formula, symmetry, theory, remark, "energy of mixing ΔE_mix (reference states: BaZrAs2O8 and SrZrAs2O8, both in space group C2/m) [meV/atom]"
As4 Ba1 O16 Sr1 Zr2, "C2/m, monoclinic", r2SCAN50, doubtful: it includes the strain energy of another functional's geometry, 4.098